Computed values

formula & space group & theory & remark & top optical phonon [cm⁻¹] \\
\hline
AgSn(SO4)2 & R-3 & r2SCAN meta-GGA & has imaginary modes; without LO-TO splitting & 1247 \\